First-principles data

Compound; Symmetry; Theory; Result
Nd2CuSbSe5; Pnma; derived from perturbation theory for the dielectric response (r2SCAN); "mean Born dynamical charge on Sb 5.85 e; greatest of the three principal refractive indices 3.98"
Ba2FeSbS5; Pnma; derived from Berry phases for the Born charges (r2SCAN+rVV10); mean Born dynamical charge on Sb 3.56 e